amorphous HfO₂ film surface with an areal OH density of 6.7/nm², reaction O-H* + Hf(NO3)4 → O-Hf(NO3)3* + HNO3 at a full inhibitor layer of aniline (bound by aniline + OH* → C6H6N* + H2O; 4.2 per nm²), 1.19 nm² surface unit cell by rev-vdW-DF2//r2SCAN+rVV10 (remark: not checked against measurements; a surface atom is drawn up, over an unknown barrier; from a constrained structure, not a true saddle; one patch of a glass that a learned potential made; the top may be a constrained point on the way into the layer) => transition-state energy referenced to the reactants at infinite separation 1.55 eV, change in transition-state energy due to the inhibitor (inhibited − uninhibited, most favorable site on each) 2.68 eV
bare TiN(100), reaction Ru(EtCp)2 → C14H17Ru* + H* (by C-H scission, on the surface's metal atoms; Ru(EtCp)2 = bis(ethylcyclopentadienyl)ruthenium) at a full inhibitor layer of butylsilane (bound by SiH3(nBu) → SiC4H11* + ½ H2; 5.6 per nm²), 1.78 nm² cell by rev-vdW-DF2//r2SCAN+rVV10 (remark: not checked against measurements; a structure isn't fully relaxed; from a constrained structure, not a true saddle; the inhibitors move aside, over an unknown barrier) => transition-state energy referenced to the reactants at infinite separation 6.39 eV, activation barrier relative to the adsorbed state 6.82 eV, change in transition-state energy due to the inhibitor (inhibited − uninhibited, most favorable site on each) 5.91 eV
bare amorphous Al₂O₃ surface, reaction HfCl4 → HfCl3* + Cl* at a full inhibitor layer of aniline (bound by aniline → C6H6N* + H*; 2.7 per nm²), 1.11 nm² surface unit cell by ωB97M-V//r2SCAN+rVV10 (remark: not checked against measurements; one patch of a glass that a learned potential made) => transition-state energy referenced to the reactants at infinite separation 0.13 eV, activation barrier relative to the adsorbed state 1.63 eV, change in transition-state energy due to the inhibitor (inhibited − uninhibited, most favorable site on each) 2.83 eV
bare Ru(0001), reaction Ir(acac)3 → Ir(acac)2* + acac* (Ir(acac)3 = tris(acetylacetonato)iridium), 1.57 nm² cell by r2SCAN+rVV10 (remark: this method missed its lab check on barriers) => transition-state energy referenced to the reactants at infinite separation -3.07 eV
amorphous SiO₂ film surface with an areal OH density of 4.1/nm², reaction O-H* + TiI4 → O-TiI3* + HI at a full inhibitor layer of (dimethylamino)trimethylsilane (bound by SiMe3(NMe2) + H* → SiC3H9* + C2H7N; 2.8 per nm²), less one molecule per cell,, 1.45 nm² surface unit cell by ωB97M-V//r2SCAN+rVV10 (remark: not checked against measurements; one patch of a glass that a learned potential made; the slab has a lower form) => transition-state energy referenced to the reactants at infinite separation 0.21 eV, activation barrier relative to the adsorbed state 0.88 eV, change in transition-state energy due to the inhibitor (inhibited − uninhibited, most favorable site on each) 0.51 eV, ΔEr for forming the adsorbed products from the non-interacting reactants -0.32 eV, ΔE_rxn (separated reactants → separated products) -0.09 eV
clean tungsten (110) surface, reaction [C4H11O3Si]H* + Hf(NMe2)4 → [C4H11O3Si]Hf(NMe2)3* + HNMe2 (Hf(NMe2)4 = tetrakis(dimethylamido)hafnium) at a full inhibitor layer of butyltrihydroxysilane (bound by Si(nBu)(OH)3 → SiC4H11O3* + ½ H2; 5.4 per nm²), 1.48 nm² surface unit cell by optB88-vdW//r2SCAN+rVV10 (remark: not checked against measurements; from a constrained structure, not a true saddle) => transition-state energy referenced to the reactants at infinite separation 3.10 eV, activation barrier relative to the adsorbed state 3.87 eV
clean copper (111) surface, reaction HfCp(OMe)3 → Hf(C5H5)(OMe)2* + OMe* (HfCp(OMe)3 = (cyclopentadienyl)trimethoxohafnium) at a full inhibitor layer of butanethiol (bound by BuSH → C4H9S* + ½ H2; 6.1 per nm²), 1.48 nm² surface unit cell by rev-vdW-DF2//r2SCAN+rVV10 (remark: not checked against measurements; a surface atom is drawn up, over an unknown barrier; from a constrained structure, not a true saddle) => transition-state energy referenced to the reactants at infinite separation 3.63 eV, activation barrier relative to the adsorbed state 4.02 eV, change in transition-state energy due to the inhibitor (inhibited − uninhibited, most favorable site on each) 3.79 eV